Calculated properties

Compound & Space group & Functional & v$_t$ (polycrystal) [km s⁻¹] & Debye characteristic temperature from elastic data [K] \\
\hline
CdBaH$_2$O$_2$At$_2$ & Cm & PBEsol & 1.057 & 122.0 \\
NiIrMo$_2$ & Pmm2 & HISS & 3.197 & 446.2 \\